DFT results

N12-SX run on cubic AgCu2 in Fd-3m, neutral vacancy on the Ag sublattice, simulation box of 24 atoms finished: density of states within about 0.4 eV of the Fermi level = 0.256 states/eV per atom
r²SCAN run on orthorhombic Ca2Pt3InGa4 in C222, Ge dopant on a Ga site (site 1 of 3), substituted fraction x = 1/12 finished: density of states within about 0.4 eV of the Fermi level = 0.428 states/eV per atom
PBEsol run on hexagonal Ta4ZnGaC2 in P-6m2, Cd dopant on a Ga site, substituted fraction x = 1/4 finished: substitution energy = 0.88 eV
BEEF-vdW run on monoclinic CuIn3 in P21/m (remark: doubtful: it includes the strain energy of another functional's geometry) finished: energy of formation = 0.08 eV per atom
HSE06 run on orthorhombic Rb2SbF5 (rubidium pentafluoroantimonate(III)) in Cmcm, (001) slab, slab thickness = 6.8 Å finished: electron affinity = 0.99 eV
r²SCAN run on VSnSe4, S dopant on a Se site (next to 2 Sn and 1 V) in a sheet, S doping level: 6.25% finished: height between the outermost atoms = 3.256 Å, mean distance from the doped site to its 3 nearest neighbours = 2.524 Å, change in area per atom = -0.314 %
SevenNet-l3i5 (machine-learned potential) run on hexagonal Y6RuGa2 in P-62m (remark: without LO-TO splitting) finished: top optical phonon = 175 cm⁻¹
HSE06 run on beta-zinc molybdenum oxide, H dopant on an O site (2-fold site), substituted fraction x = 1/16 finished: calculated widest gap near the Fermi level = 2.337 eV, calculated gap between filled and empty levels = 2.337 eV, net spin moment of the cell = 1 μB [experimental value: undoped ZnMoO4 (wolframite, P2/c): band gap 3.22 eV]